Computed values

When WMoS$_4$ (tungsten molybdenum sulfide) [#187] is calculated with PBE+D3(BJ), the static relative permittivity is 12.3.
When WS$_2$ (tungsten sulfide) [#194] is calculated with PBE+D3(BJ), the static relative permittivity is 11.6.
We ran PBEsol on rutile HfO$_2$ [#136] and found that its static relative permittivity is 26.1. In the lab, HfO2 (phase not stated) shows a static permittivity of 24.
When Se$_2$Si [#72] is calculated with PBE+D3(BJ), the static relative permittivity is 7.0.
We ran PBEsol on LaYO$_3$ (lanthanum yttrium oxide) [#164] (2 + 2 superlattice) and found that its static relative permittivity is 24.4. In experiments on LaYO3 (Pnma), the static permittivity is 29 (film, La2O3 and Y2O3 combined 1:1).
We ran PBEsol on AsMg$_3$P [#164] (2 + 2 superlattice) and found that its static relative permittivity is 22.2.
When InI [Cmcm] is calculated with PBEsol (remark: doubtful), the static relative permittivity is 41.1. In experiments on it, the static permittivity is 25.7.
When hexagonal La$_2$O$_3$ is calculated with PBE, the static relative permittivity is 30.8. Experiment gives it a static permittivity of 30 (approximate value).
When BrClN$_2$Th$_2$ [#99] (1 + 1 superlattice) is calculated with PBEsol, the static relative permittivity is 22.1.
When Mo$_2$S$_2$SeTe [#156] (1 + 1 superlattice) is calculated with PBE+D3(BJ) (remark: doubtful), the static relative permittivity is 16.1.
We ran PBEsol on PdPtAs4 [P-1] (1 + 1 superlattice) (remark: doubtful) and found that its static relative permittivity is 31.0.
When In$_2$AlGaO$_6$ (indium aluminum gallium oxide) [#146] (1 + 1 superlattice) is calculated with PBE, the static relative permittivity is 14.9.